Calculated properties

When Zr4C2O [C2/m, monoclinic] is calculated with r2SCAN, the average volume per atom is 14.5 Å³/atom.
When CuInSeS [I2_12_12_1, orthorhombic] is calculated with r2SCAN, the average volume per atom is 22.8 Å³/atom.